Computed values

Q: What does PBEsol on rescaled r2SCAN geometries give for the F-O complex (off-center substitutional F at the Co site, interstitial O) in Co (Fm-3m) (supercell with 108 lattice sites) (remark: not checked against measurements; may include binding to the vacancy beside F; the interaction reaches far, so further shells and periodic images may matter; only an order of magnitude, with no vibrational entropy)?
A: The log₁₀ K_pair at 100 °C (dilute-limit equilibrium ratio of pair concentration to the product of isolated-solute concentrations, all per host atom) is 15.7 and the log₁₀ K_pair at 400 °C (dilute-limit equilibrium ratio of pair concentration to the product of isolated-solute concentrations, all per host atom) is 8.7.

Task: estimate the RPBE on rescaled r2SCAN geometries result for the Si-N pair (Si on Mo's site and interstitial N) in Mo (Im-3m) (108-site supercell) (remark: not checked against measurements; the interaction reaches far, so further shells and periodic images may matter; only an order of magnitude, with no vibrational entropy).
Answer: log₁₀ K_pair at 100 °C (dilute-limit equilibrium ratio of pair concentration to the product of isolated-solute concentrations, all per host atom) 8.4 and log₁₀ K_pair at 400 °C (dilute-limit equilibrium ratio of pair concentration to the product of isolated-solute concentrations, all per host atom) 4.8

Q: What does PBEsol on rescaled r2SCAN geometries give for the complex of substitutional Ru_Al with off-centre F_Al in Al (Fm-3m) (supercell with 108 lattice sites) (remark: not checked against measurements; may include binding to the vacancy beside F; may not be converged with the k-mesh; only an order of magnitude, with no vibrational entropy)?
A: The log₁₀ K_pair at 100 °C (dilute-limit equilibrium ratio of pair concentration to the product of isolated-solute concentrations, all per host atom) is 2.3 and the log₁₀ K_pair at 400 °C (dilute-limit equilibrium ratio of pair concentration to the product of isolated-solute concentrations, all per host atom) is 1.7.

Task: estimate the PBEsol on rescaled r2SCAN geometries result for the As_Si–O_Ni pair with O off-center in NiSi (nickel silicide) (Pnma) (MnP prototype, 96 atoms in the defect-free supercell) (remark: not checked against measurements; may include binding to the vacancy beside O; only an order of magnitude, with no vibrational entropy).
Answer: log₁₀ K_pair at 100 °C (dilute-limit equilibrium ratio of pair concentration to the product of isolated-solute concentrations, all per host atom) 7.0 and log₁₀ K_pair at 400 °C (dilute-limit equilibrium ratio of pair concentration to the product of isolated-solute concentrations, all per host atom) 4.0

Task: estimate the r2SCAN result for a pair of substitutional Ag and S atoms on the Cu sublattice of Cu (Fm-3m) (supercell with 108 lattice sites) (remark: not checked against measurements; only an order of magnitude, with no vibrational entropy).
Answer: log₁₀ K_pair at 100 °C (dilute-limit equilibrium ratio of pair concentration to the product of isolated-solute concentrations, all per host atom) 1.9 and log₁₀ K_pair at 400 °C (dilute-limit equilibrium ratio of pair concentration to the product of isolated-solute concentrations, all per host atom) 1.8